Within LAK, orthorhombic Cs$_3$NaTe$_4$ in Immm (+1.6% uniaxial strain along [001], other dimensions held) is found to have a calculated E$_g$^dir of 1.200 eV. rhombohedral Y$_2$Zn$_{17}$ in R$\bar{3}$m (+2.4% biaxial strain in the (0001) plane) was studied in DFT-r2SCAN, where its perpendicular strain ε$_⊥$ along the (0001) normal equals -0.983 %.